[LDA] (La, Mo) co-doped anatase TiO2 (2 La_Ti + 1 Mo_Ti in 8 f.u.), energetically most favorable arrangement found, stress-free cell (P1), referred to ideal anatase axes with a ≤ b, mechanically clamped single-domain response at 0 K (remark: the same calculation in r2SCAN+rVV10 missed its lab check; the anatase cell is probably only metastable; the anatase cell is partly reconstructed): secant permittivity along a between ±1 MV/cm = 37.0, induced dipole moment per unit volume along a at 1 MV/cm (stiffer bias polarity) = 3.10 μC/cm2, ESD at 1 MV/cm along a (stiffer bias polarity) = 1.51 J/cm³, field-induced polarization along a at 1 MV/cm (softer sense) = 3.28 μC/cm2, W_st (1 MV/cm, E ∥ a, softer sense) = 1.61 J/cm³
[PBEsol] rutile TiO2 with 1 Ge for Ti in 8 formula units, (101) film clamped to the lattice of MoO2, space group P1, the ideal rutile cell's axes, single domain at 0 K and fixed strain (remark: the same calculation in r2SCAN+rVV10 missed its lab check; the cell is polar, so this may be a frozen ferroelectric's response; undoped rutile TiO2 comes out much too soft): through-thickness large-signal dielectric constant κ for a ±1 MV/cm field swing = 93.7, electric-field-induced polarisation at 1 MV/cm along the stiffer of the two film-normal directions = 8.17 μC/cm2, stored energy density U (E = 1 MV/cm, out of plane, stiffer polarity) = 4.05 J/cm³
[r2SCAN+rVV10 with PBEsol's Born charges and ε∞] rutile TiO2 with 1 Pb for Ti and 2 F for O in 8 formula units, lowest arrangement found, stress-free, space group Imm2, the ideal rutile cell's axes a ≤ b, single domain at 0 K and fixed strain (remark: this method missed its lab check; undoped rutile TiO2 comes out much too soft): large-signal ε_r (E ∥ b, ±1 MV/cm) = 34.3, P_ind along b (E = 1 MV/cm, stiffer sense) = 2.94 μC/cm2, dielectric energy density at 1 MV/cm applied in the less easily polarised sense of the b axis = 1.46 J/cm³, b-axis polarization induced by a 1 MV/cm field of the softer polarity = 2.96 μC/cm2, ESD at 1 MV/cm along b (softer bias polarity) = 1.48 J/cm³
[r2SCAN+rVV10 with PBEsol's Born charges and ε∞] perovskite modification of SmAlO3, Pnma, relaxed to zero stress, pseudocubic a ≤ b ≤ c, monodomain, T = 0 K, strain held fixed (remark: not checked against measurements): effective dielectric constant along the c axis over a ±1 MV/cm field range = 20.4, c-axis induced polarization at E = 1 MV/cm = 1.72 μC/cm2, energy-storage density W at E = 1 MV/cm (E ∥ c) = 0.86 J/cm³
[PBEsol] rutile TiO2 with 1 Y for Ti and 1 Cl for O in 8 formula units, lowest arrangement found, stress-free, space group Cm, the ideal rutile cell's axes a ≤ b, single domain at 0 K and fixed strain (remark: the same calculation in r2SCAN+rVV10 missed its lab check; the cell is polar, so this may be a frozen ferroelectric's response; undoped rutile TiO2 comes out much too soft): secant permittivity along a between ±1 MV/cm = 98.3, induced dipole moment per unit volume along a at 1 MV/cm (stiffer bias polarity) = 8.22 μC/cm2, ESD at 1 MV/cm along a (stiffer bias polarity) = 3.68 J/cm³, field-induced polarization along a at 1 MV/cm (softer sense) = 9.01 μC/cm2, W_st (1 MV/cm, E ∥ a, softer sense) = 3.59 J/cm³
[PBEsol] rutile polymorph of TiO2, (101) film strained 50% of the way to the lattice of WO2, space group P1, the ideal rutile cell's axes, single domain at 0 K and fixed strain (remark: the same calculation in r2SCAN+rVV10 missed its lab check; the field probably drives it into or near another form; undoped rutile TiO2 comes out much too soft): through-thickness large-signal dielectric constant κ for a ±1 MV/cm field swing = 435, electric-field-induced polarisation at 1 MV/cm along the stiffer of the two film-normal directions = 37.95 μC/cm2, stored energy density U (E = 1 MV/cm, out of plane, stiffer polarity) = 19.39 J/cm³
[r2SCAN+rVV10 with PBEsol's Born charges and ε∞] perovskite modification of YScO3, Pnma, relaxed to zero stress, pseudocubic a ≤ b ≤ c, monodomain, T = 0 K, strain held fixed (remark: not checked against measurements): effective dielectric constant along the c axis over a ±1 MV/cm field range = 32.9, c-axis induced polarization at E = 1 MV/cm = 2.82 μC/cm2, energy-storage density W at E = 1 MV/cm (E ∥ c) = 1.44 J/cm³
[r2SCAN+rVV10 with PBEsol's Born charges and ε∞] RP-phase Ba3Hf2O7, single-domain (001) film, +2% epitaxial strain, I4/mmm phase, parent Ruddlesden-Popper axes a ≤ b, T = 0 K, fixed strain (remark: not checked against measurements; functionals give different space groups): through-thickness large-signal dielectric constant κ for a ±1 MV/cm field swing = 19.0, out-of-plane ΔP at 1 MV/cm = 1.59 μC/cm2, stored energy density U (E = 1 MV/cm, out of plane) = 0.80 J/cm³
[r2SCAN+rVV10 with PBEsol's Born charges and ε∞] rutile polymorph of TiO2, (100) film at +3% biaxial strain, space group Pnn2, the ideal rutile cell's axes, single domain at 0 K and fixed strain (remark: this method missed its lab check; the cell is polar, so this may be a frozen ferroelectric's response; undoped rutile TiO2 comes out much too soft): through-thickness large-signal dielectric constant κ for a ±1 MV/cm field swing = 151, out-of-plane ΔP at 1 MV/cm = 13.32 μC/cm2, stored energy density U (E = 1 MV/cm, out of plane) = 6.94 J/cm³
[LDA] SrTiO3 (perovskite, 4 f.u. cell, 1 Zr in place of Ti), (001) film biaxially strained by +3%, space group P1, axes a_pc ≤ b_pc, single-domain state at 0 K, mechanically clamped (remark: the same calculation in r2SCAN+rVV10 missed its lab check; for one orientation of the dopants; seems to include a switch that may be irreversible; the cell is polar, so this may be a frozen ferroelectric's response; omits the quantum motion that keeps real SrTiO3 non-polar): through-thickness large-signal dielectric constant κ for a ±1 MV/cm field swing = 110, electric-field-induced polarisation at 1 MV/cm along the stiffer of the two film-normal directions = 6.40 μC/cm2, stored energy density U (E = 1 MV/cm, out of plane, stiffer polarity) = 2.89 J/cm³
[r2SCAN+rVV10 with PBEsol's Born charges and ε∞] superlattice built from repeated rutile TiO2/ZrO2 (100) bilayers, 3 and 1 cation planes in turn, stress-free, space group P2, the ideal rutile cell's axes, single domain at 0 K and fixed strain (remark: this method missed its lab check; the cell is polar, so this may be a frozen ferroelectric's response; undoped rutile TiO2 comes out much too soft): out-of-plane dielectric constant between fields of ±1 MV/cm = 75.9, induced polarization perpendicular to the layers at E = 1 MV/cm = 6.64 μC/cm2, energy storage density at 1 MV/cm perpendicular to the layers = 3.30 J/cm³
[r2SCAN+rVV10 with PBEsol's Born charges and ε∞] superlattice built from repeated rutile TiO2/GeO2 (110) bilayers, 2 and 1 cation planes in turn, stress-free, space group Cmmm, the ideal rutile cell's axes a ≤ b, single domain at 0 K and fixed strain (remark: this method missed its lab check; undoped rutile TiO2 comes out much too soft): out-of-plane dielectric constant between fields of ±1 MV/cm = 37.7, induced polarization perpendicular to the layers at E = 1 MV/cm = 3.25 μC/cm2, energy storage density at 1 MV/cm perpendicular to the layers = 1.63 J/cm³